Q: What does HSE06 ΔSCF give for a Si atom (bonded to 3 O at 1.60 to 1.64 Å and 1 Si at 2.42 Å; 1.3 Å from the defect's centre; 3.5 Å into the amorphous SiO2 from the interface) at an O vacancy (charge 0; 3.3 Å into the amorphous SiO2 from the interface) in a stack of interface model of orthorhombic Hf0.5Zr0.5O2(100) on a-SiO2 (remark: atoms' shifts narrowly missed their lab check; one small model of the interface; the alloy is an ordered stand-in; the frozen core made Si's shifts 12% too large in test molecules)?
A: The Si 2p XPS peak shift toward higher binding energy from the average position inside the amorphous SiO2 before the defect is introduced is -0.49 eV.

Q: What does r2SCAN+rVV10 give for tricarbonyl(1,3-cyclohexadiene)ruthenium adsorbed on bare Cu(111) (non-dissociative adsorption, θ = 1.14 nm⁻²) (remark: this method missed its lab check; at best metastable, as a reacted form is lower in r2SCAN+rVV10)?
A: The electronic adsorption energy ΔE_ads, exothermic negative is -1.17 eV.